Computed values

| Crystal | Space group | Functional | STH level depth [eV] | Hole self-trapping energy [eV] |
|---|---|---|---|---|
| Ag2GaAlO4 | P-3m1 | r2SCAN | 0.39 | 0.08 |